Computed values

3C-gallium phosphide (110), 11.7 Å thick film | PBE+D3(BJ) | calculated smallest valence-to-conduction band gap at the same k-point: 1.806 eV [observed: bulk GaP (F-43m): smallest direct gap = 2.88 eV (0 K, optical absorption)]